First-principles data

compound & symmetry & system & method & remark & result \\
\hline
Ag2HgBr2I2 & P1 & - & GFN1-xTB (tight binding) & - & mean atomic volume 35.3 Å³/atom \\
WMo2NbO8 & P2/m & cell parameters taken from WMo2VO8 & PBEsol+DMFT & - & largest long-lived d-shell local moment in the paramagnetic state 0.385 μB; largest instantaneous d-shell magnetic moment 1.696 μB; m*/m_band 1.298 \\
SrNi4O8 & R-3m & - & r²SCAN & - & mean atomic volume 12.8 Å³/atom \\
calcium hydride & Fm-3m & under biaxial strain of +0.5% in the (001) plane & HSE06+BSE & - & binding energy of the first direct exciton 0.560 eV; refractive index at 589 nm including excitonic effects 2.308 \\
Ni2Co3In3 & P-62m & - & PET-OMat-S (machine-learned potential) & - & C44 37.18 GPa; VRH Poisson's ratio 0.425 \\
BaPbSnO4 & Cmc2_1 & - & GW (G0W0@HSE06) & - & computed lowest direct band-gap energy E_dir 4.776 eV \\
nickel orthosilicate spinel & - & at a pressure of 20 GPa & mBJ & - & magnetic moment per atom 0.57 Bohr magnetons per atom \\
ordered CdS0.5Te0.5 & P4/mmm & - & r²SCAN & - & formation energy from the elements -0.45 eV per atom \\
Ca2VO4 & Pbam & (010)-layered antiferromagnetic order & LDA+U & doubtful: it includes the strain energy of another functional's geometry & energy relative to the ferromagnetically initialized configuration 0.28 meV per V atom \\
VAsSiO & Pmma & on the lattice of CrAsSiO & GGA-PBEsol & - & mean nearest-neighbour distance 2.071 Å; average distance from the V site to its 2 nearest neighbors 2.057 Å \\
Cu2CoAl4 & P4/mmm & - & HSE & - & density of states N(E) averaged over approximately EF ± 0.2 eV 0.289 states/eV per atom; G_Hill 67.60 GPa; Hill Young's modulus EH 172.4 GPa; C11 246.2 GPa; C12 39.33 GPa; C13 94.26 GPa \\
Cu2CoGeSe4 & I-42m & - & PET-OMat-S (machine-learned potential) & not the ground state & formation energy from the elements -0.20 eV per atom \\
ordered Hf0.25Ti0.75O2 & Immm & +1.6% uniaxial strain parallel to [100] & GFN1-xTB (tight binding) & - & mean atomic volume 9.8 Å³/atom \\
CdZnGeSe4 & I-4 & -3% biaxial strain in the (001) plane & GGA-PBEsol & - & directionally averaged hole effective mass (harmonic mean) 0.496 mₑ; energy relative to the unstrained structure 12.15 meV atom⁻¹; ⟨σ∥⟩ (tension positive) -2.635 GPa \\
Na5InF8 & R-3m & - & GGA-PBEsol & - & C33 65.50 GPa; C44 12.86 GPa; VRH Poisson's ratio 0.353; longitudinal sound speed in the polycrystalline material 4.190 km s⁻¹; S-wave velocity of the polycrystalline material 1.998 km s⁻¹; Debye temperature derived from elastic moduli 271.3 K \\
double perovskite NaLa2TaO6 & - & - & GGA-PBEsol & doubtful & directionally averaged hole effective mass (harmonic mean) 2.950 mₑ \\
Cs2ScBr5 & P4/mmm & - & r²SCAN & - & C33 43.10 GPa; C44 5.53 GPa; VRH Poisson's ratio 0.259; longitudinal sound speed in the polycrystalline material 2.330 km s⁻¹; S-wave velocity of the polycrystalline material 1.328 km s⁻¹; Debye temperature derived from elastic moduli 127.5 K \\
Na2ZnBr4 & Cmmm & +1% biaxial strain in the (001) plane & GGA-PBEsol & - & energy relative to the unstrained structure 0.324 meV atom⁻¹; ⟨σ∥⟩ (tension positive) 0.301 GPa \\
Sn3Ge12Pb & P3m1 & -0.5% uniaxial strain parallel to [11-20] & r²SCAN & - & lattice parameter a 4.189 Å; length of lattice vector c 27.56 Å; mass density 5.710 g/cm^3; mean nearest-neighbour distance 2.524 Å; minimum first-shell coordination distance d_min of Pb 2.646 Å; longest Pb bond length in the first coordination shell 2.701 Å \\
AsCl5 & P21/c & - & rVV10 & - & lowest Γ-point phonon frequency excluding acoustic modes (imaginary reported as negative) 27.12 cm⁻¹ \\
Mg5SnSTeSe4 & Cm & - & r²SCAN & - & directionally averaged hole effective mass (harmonic mean) 0.430 mₑ \\
ordered VPtSe2.5Te1.5 & P3m1 & spin-polarized, FM & r²SCAN+D3(BJ) & - & density of states N(E) averaged over approximately EF ± 0.4 eV 0.506 states/eV per atom; degree of spin polarisation around EF 61.64 %; maximum local spin moment 1.709 μB \\
PtFe2CoNi & P4mm & - & PET-OMat-S (machine-learned potential) & - & G_Hill 61.62 GPa; Hill Young's modulus EH 166.2 GPa; C11 245.5 GPa; C12 132.6 GPa; C13 169.5 GPa; C33 212.2 GPa \\
Pb4SSeTe2 & C2 & - & PET-OMAD-S (machine-learned potential) & - & mean atomic volume 30.5 Å³/atom \\